{"compound": "Pb2SnSSe2", "space_group": "Imm2", "method": "vdW-DF", "remark": "doubtful: the gap is so narrow that the bands may be inverted", "reciprocal of the direction-averaged inverse hole effective mass [m0]": 0.098}
{"compound": "CsKAl2Te4", "space_group": "C2", "method": "DFT-r2SCAN", "reciprocal of the direction-averaged inverse hole effective mass [m0]": 0.853, "G_Hill [GPa]": 5.06, "VRH Young's modulus [GPa]": 13.31, "isotropic Poisson ratio (VRH)": 0.317, "polycrystalline longitudinal sound velocity [km s⁻¹]": 2.221, "transverse acoustic velocity vT in polycrystalline form [km s⁻¹]": 1.151}
{"compound": "Co₃RhTe₄Br₄", "space_group": "R3m, No. 160", "method": "HISS", "reciprocal of the direction-averaged inverse hole effective mass [m0]": 0.744}
{"compound": "Sr₈BiSb₂AsBr₄", "space_group": "Pm, No. 6", "method": "DFT-PBEsol", "reciprocal of the direction-averaged inverse hole effective mass [m0]": 0.443, "mixing enthalpy with respect to P21/m Sr₄SbAsBr₂ and P21/m Sr₄BiSbBr₂ [meV atom⁻¹]": 3.456}
{"compound": "MgHf₂O₅", "space_group": "Cmcm, No. 63", "method": "DFT-PBEsol", "remark": "doubtful", "reciprocal of the direction-averaged inverse hole effective mass [m0]": 1.005}
{"compound": "K₃AgH₄", "space_group": "Imm2, No. 44", "method": "WC", "remark": "doubtful", "reciprocal of the direction-averaged inverse hole effective mass [m0]": 1.375}
{"compound": "Cs₂Rb₂OAt₂", "space_group": "I4/mmm, No. 139", "method": "optB86b-vdW", "remark": "doubtful", "reciprocal of the direction-averaged inverse hole effective mass [m0]": 1.572}
{"compound": "Ca₁₂SnSi₃O₄", "space_group": "Pm, No. 6", "method": "DFT-r2SCAN", "remark": "doubtful: the gap is so narrow that the bands may be inverted", "reciprocal of the direction-averaged inverse hole effective mass [m0]": 0.074}
{"compound": "MgSn₃O₄", "space_group": "C2/m, No. 12", "system": "two-dimensional crystal, number of layers: 1", "method": "rVV10", "reciprocal of the direction-averaged inverse hole effective mass [m0]": 4.145}
{"compound": "GeO", "space_group": "Imm2, No. 44", "system": "two-dimensional crystal, number of layers: 1", "method": "DFT (LDA)", "reciprocal of the direction-averaged inverse hole effective mass [m0]": 2.763}
{"compound": "Ca₂Ga₂O₅", "space_group": "Ima2, No. 46", "method": "DFT-r2SCAN", "remark": "doubtful", "reciprocal of the direction-averaged inverse hole effective mass [m0]": 1.023}
{"compound": "FrCrSe2", "space_group": "R-3m", "method": "DFT-PBEsol", "reciprocal of the direction-averaged inverse hole effective mass [m0]": 0.959, "G_Hill [GPa]": 28.79, "VRH Young's modulus [GPa]": 72.10, "elastic stiffness coefficient c11 [GPa]": 90.01, "elastic stiffness coefficient c12 [GPa]": 25.16, "elastic stiffness coefficient c13 [GPa]": 28.64}